Calculations on the removal of one chlorine atom from an isolated AsOCl molecule to leave AsO with B2GP-PLYP-D3(BJ)//ωB97X-D3(BJ) (remark: not checked against measurements) yield a D_0 of 3.36 eV.
Calculations on the gas-phase dissociation GeCl2(OiPr) → GeCl(OiPr) + Cl with r2SCAN-D4//ωB97X-D3(BJ) (remark: not checked against measurements) yield a D_0 of 2.07 eV.
Calculations on the gas-phase dissociation W(C2H4)(CO)4 → W(CO)4 + C2H4 with ωB97M-V//ωB97X-D3(BJ) (remark: not checked against measurements) yield a D_0 of 1.77 eV.
Calculations on the gas-phase dissociation InHBr2 → InHBr + Br with CCSD(T)//ωB97X-D3(BJ) (remark: not checked against measurements) yield a D_0 of 3.39 eV.
Calculations on the gas-phase dissociation SeCl(SH) → SeCl + SH with CCSD(T)//ωB97X-D3(BJ) (remark: not checked against measurements) yield a D_0 of 2.34 eV.
With CCSD(T)//ωB97X-D3(BJ), we obtain for the gas-phase dissociation CoH2 → CoH + H (remark: not checked against measurements; spin-contaminated) a D_0 of 2.53 eV.
Calculations on the gas-phase fragmentation of Al(PH₃) into atomic aluminum and PH₃ with r2SCAN-D4//ωB97X-D3(BJ) (remark: not checked against measurements) yield a D_0 of 0.46 eV.
With ωB97M-V//ωB97X-D3(BJ), we obtain for the removal of one hydrogen atom from an isolated CF₃CH₂OH molecule to leave CF₃CHOH (parent molecule: 2,2,2-trifluoroethanol) (remark: not checked against measurements) a D_0 of 4.04 eV.